Simulation summary

| formula | case | method | remark | ΔE_sol (free gas → lowest-energy site, negative if exothermic, median over 3 cells) [eV] |
|---|---|---|---|---|
| non-crystalline ZnSnO3 | one Ne atom | PBE0-D3(BJ) on r²SCAN+rVV10 geometries | not checked against measurements; a learned potential made the glass; in some cells the energy may include a settling of the glass, or a lower site may be missing | 0.65 |